Q: What does one-shot HSE06 on r2SCAN+rVV10 orbitals and geometries give for a free-standing (110) film of 6 cation layers cut from tetragonal (P42/nmc) ZrO2 (indexed on a 3.6 × 3.6 × 5.2 Å cell, with 1 HCl taken up on each face per 26 Å² cell) (remark: not checked against measurements; the bare film is only metastable; it may have no barrier to the lower form; sensitive to the arrangement of H; only metastable)?
A: The IP − IP_bare (each from the bulk valence band edge and averaged over both faces) is -0.25 eV.

Q: What does one-shot HSE06 on r2SCAN+rVV10 orbitals and geometries give for a free-standing (101) film of 8 cation layers cut from polar orthorhombic (Pca21) Hf0.5Zr0.5O2 (polar axis c, Hf and Zr in alternate planes, with 1 × (O added as a peroxide) on each face per 37 Å² cell) (remark: not checked against measurements; the bare film is only metastable; it may have no barrier to the lower form; only metastable)?
A: The IP − IP_bare (each from the bulk valence band edge and averaged over both faces) is 0.74 eV.